Simulation summary

We ran r²SCAN on a (021)-oriented surface of TaMoB (Cmcm) and found that its surface energy is 3.6 J/m2. We ran r²SCAN on the (010) surface of BaB4S7 (Pmn21) and found that its surface energy is 0.4 J/m2. When a (100)-oriented surface of B2 ZrZn is calculated with LDA, the surface energy is 2.1 J/m2. We ran r²SCAN on a (010)-oriented surface of In5As3Se3 (Pmm2) and found that its surface energy is 0.5 J/m2. When a (001)-oriented surface of K2Zn3S4 (Ibam) is calculated with r2SCAN+rVV10, the surface energy is 0.4 J/m2. We ran r²SCAN on the (021) surface of beta-Ga2Se3 (Cc) and found that its surface energy is 0.5 J/m2. We ran r²SCAN on a (102)-oriented surface of AlGe (Pbca) and found that its surface energy is 0.9 J/m2. We ran r²SCAN on a (110)-oriented surface of Mn2FeSi (F-43m) and found that its surface energy is 2.1 J/m2. We ran r²SCAN on the (152) surface of Mg2CdZn2Se5 (Imm2) and found that its surface energy is 0.5 J/m2. When a (110)-oriented surface of InSn2As (I-42d) is calculated with r2SCAN+rVV10, the surface energy is 0.7 J/m2. We ran r²SCAN on a (01-13)-oriented surface of Cu8AlSi2 (P-3m1) and found that its surface energy is 1.3 J/m2. When a (011)-oriented surface of β-Al2TiO5 is calculated with r²SCAN, the surface energy is 1.0 J/m2. We ran r²SCAN on a (112)-oriented surface of La3Au7Ge4 (C2/m) and found that its surface energy is 0.8 J/m2. We ran r²SCAN on a (110)-oriented surface of CrMn2AlB4 (Pmmm) and found that its surface energy is 2.2 J/m2. We ran r2SCAN+rVV10 on a (11-2)-oriented surface of In5Sn2Bi5 (C2/m) and found that its surface energy is 0.5 J/m2. We ran r²SCAN on the (130) surface of Nd2CuSn6 (Cmmm) and found that its surface energy is 0.8 J/m2.